HfZrBi in I4mm by DFT-r2SCAN => E_f -0.3 eV atom⁻¹
tetragonal Cl12 Cs4 In1 Sb1 in P4/mmm, #123 by r2SCAN+rVV10 => per-atom electron population of the occupied Cs(5p) states 6.0, barycentre of the filled part of the Cs 5p band referenced to the valence band edge Ev -6.09 eV, per-atom electron population of the occupied In(5s) states 0.8, barycentre of the filled part of the In 5s band referenced to the valence band edge Ev -5.47 eV, per-atom electron population of the occupied In(5p) states 1.4, per-atom electron population of the occupied Sb(5s) states 1.3